Simulation summary

* SrCaNF (space group R3m), (11-20)-oriented surface, 10.8 Å thick film: HSE06 electron affinity 1.4 eV
* ordered SnS0.2Te0.8 (space group R-3m), (11-20)-oriented surface, 6.6 Å thick film: HSE06 electron affinity 4.0 eV
* A-type Y2O3 (space group P-3m1), (10-11) surface, 22.1 Å film: HISS electron affinity 1.0 eV; vs experimental value: Y2O3 (Ia-3): electron affinity = 1.84 eV
* EuAgSeF, (101)-oriented slab, slab thickness of about 11 Å: HSE06 (remark: doubtful) electron affinity 3.7 eV
* InGeTe3 (space group P-31m), ultrathin sheet, 4L: HSE12 electron affinity 4.4 eV
* SiC (space group R3m), sheet, 3 layers: TASK (remark: doubtful) electron affinity 2.1 eV; vs experimental value: SiC (6H, P63mc): electron affinity = 3.45 eV
* Al6P5Sb (space group C2), (100)-oriented surface, 11.8 Å thick film: HISS electron affinity 4.2 eV
* Si2CGe (space group Fmm2), (110)-oriented surface, 6.5 Å thick film: r2SCAN electron affinity 4.7 eV
* Cs2Al2P2S (space group C2/m), (010)-oriented surface, 4.0 Å thick film: LDA electron affinity 1.9 eV
* Be2HgZn3S6 (space group C2), (100) surface, 11.1 Å film: PBEsol electron affinity 3.8 eV
* BaCa2P2 (space group P-3m1), (10-11) surface, 14.5 Å film: optB88-vdW electron affinity 2.0 eV
* tantalum dioxide (space group P2_1/c), (001)-oriented surface, 10.1 Å thick film: r²SCAN+rVV10 electron affinity 3.7 eV
* Ra2ZrO4 (space group I4/mmm), (100)-oriented surface, 10.5 Å thick film: r2SCAN electron affinity 1.0 eV
* Na2UI6 (space group R-3), ultrathin sheet, 1 ML: HSEsol electron affinity 4.7 eV
* Ga2GeS (space group I-42d), (110)-oriented surface, 15.8 Å thick film: HSEsol electron affinity 3.8 eV
* silver(III) oxide (space group Fdd2), (110)-oriented surface, 16.2 Å thick film: LDA electron affinity 6.5 eV